Calculated properties

1. Hf4ZrC5 [C2/m], (110) surface, 12.3 Å film: PET-OMAD-S (machine-learned potential) γ_surf 3.68 J/m^2
2. beta-Si3N4 [P63/m], (0001) surface, 7.3 Å film: SCAN electron affinity χ 3.74 eV [lab value: Si3N4 (amorphous): electron affinity 2.1 eV]